{"formula": "single N-for-O substitution in a low-density model of amorphous InGaZnO₄ at 5.53 g/cm³", "xc": "HISS", "remark": "a learned potential made the glass; not checked against measurements, and a related check on crystals missed; the sites that gave a value needn't be typical", "site-to-site standard deviation of the oxygen vacancy filling energy (from ½N₂, charge 0 → -1, EF at the conduction band minimum) [eV]": 0.75, "site-to-site standard deviation of the oxygen vacancy filling energy (from ½N₂, charge +2 → -1, EF at the conduction band minimum) [eV]": 0.92}
{"formula": "Cl on O's site in amorphous In-Ga-Zn oxide (In:Ga:Zn = 4:2:3)", "xc": "HSE06", "remark": "a learned potential made the glass; not checked against measurements", "site-to-site standard deviation of the oxygen vacancy filling energy (from ½Cl₂, charge 0 → +1, EF at the conduction band minimum) [eV]": 0.20, "site-to-site standard deviation of the oxygen vacancy filling energy (from ½Cl₂, charge +2 → +1, EF at the conduction band minimum) [eV]": 0.39}